DFT results

| Formula | Space group | Case | Functional | Remark | Result |
|---|---|---|---|---|---|
| the reaction RhCl(CO)* → Rh(CO)* + Cl* on Si-terminated MnP-type RhSi(011) (axes b < a < c) | - | - | harmonic transition-state theory on RPBE//rev-vdW-DF2 | - | log10(k_1/s⁻¹), forward step, T = 200 °C 9.8; log10(k_1/s⁻¹), forward step, T = 300 °C 10.4; log10(k_1/s⁻¹), forward step, T = 400 °C 10.7; log10(k_rev/s⁻¹) at 300 °C, per site at unit coverages 6.7 |
| SiCl4 + SiH2Cl2 → SiHCl2SiCl3 + HCl (silylation, gas phase) | - | - | CCSD(T)//ωB97X-D3(BJ) | not checked against measurements | enthalpy of activation at 298 K (singlet pathway, from separated reactants) 290.9 kJ/mol |
| bare m-HfO2(001) surface | - | surface Hf atom (bonded to 6 O; 0.9 Å below the adsorbate-free surface's top heavy atom) beside reacted SiH4 (split into SiH3 (on Hf and O) and H (on Hf)), coverage 0.95 × 10¹⁴ cm⁻² | r2SCAN on r2SCAN+rVV10 geometries | the surface is metastable, as it has a lower form; other products may be lower | Q_Bader of Hf (ground state) 2.63 e; Bader charge of Hf with the core hole (hole charge included) 2.77 e |
| clean Ru(0001) surface | - | reaction [C6H17N2Si]* + RuCp2 → C5H5* + [C6H17N2Si]Ru(C5H5)* (RuCp2 = bis(cyclopentadienyl)ruthenium) at a full inhibitor layer of bis(dimethylamino)dimethylsilane (bound by SiMe2(NMe2)2 → SiC6H17N2* + ½ H2; 1.9 per nm²), less one molecule per cell,, supercell area of 1.57 nm² | optB88-vdW//r2SCAN+rVV10 | not checked against measurements; from a constrained structure, not a true saddle | apparent activation energy relative to the separated reactants 0.63 eV; E_a from the adsorbed state 1.79 eV |
| gaseous SbO2Br | - | name: bromodioxoantimony | binary-encounter-Bethe (BEB) theory on Hartree-Fock orbitals with an ωB97M-V threshold | not checked against measurements | total EI cross section (100 eV) 9.37 Å²; total EI cross section (200 eV) 7.57 Å²; total EI cross section (500 eV) 4.50 Å²; total EI cross section (1000 eV) 2.74 Å² |
| (Be, Hf)-codoped w-AlN with Be on 4.17% and Hf on 4.17% of cation sites | - | stress-free, one Al44Be2Hf2N48 SQS, homogeneous ferroelectric reversal along the path through the layered-hexagonal nonpolar reference | r2SCAN+rVV10 | not checked against measurements | polarization switching barrier 202.2 meV per formula unit; E_reversed − E_initial (dopants fixed in place) -0.4 meV per formula unit; spontaneous polarization P_s (half the switched charge along c) 132.5 μC cm⁻² |
| Si(001)/SiO2/ZrO2 stack | - | Si atom (bonded to 4 O at 1.61 to 1.64 Å; 1.8 Å into the amorphous SiO2 from the Si/SiO2 interface at the channel's upper face) in a stack | HSE06 ΔSCF | atoms' shifts narrowly missed their lab check; one small model of the interface; the frozen core made Si's shifts 12% too large in test molecules; includes this model's interface dipole | Si 2p binding energy shift relative to the average inside the Si layer 3.69 eV |
| MoSi2 | I4/mmm | W migration by the interstitial mechanism | PBEsol on r2SCAN geometries | not checked against measurements; may not be converged with the cell's size | transition-state solution energy of W, highest saddle, vs. elemental bulk W 9.24 eV |